{"compound": "PtAl2", "space_group": "Fm-3m", "system": "interstitial C, most stable site, C next to 1 Pt and 4 Al, host Pt displaced off the lattice sites", "method": "r2SCAN meta-GGA", "shortest C-Pt distance [Å]": 1.99, "shortest C-Al distance [Å]": 2.05, "distance of C from the nearest ideal Pt site (a vacated one) [Å]": 1.16}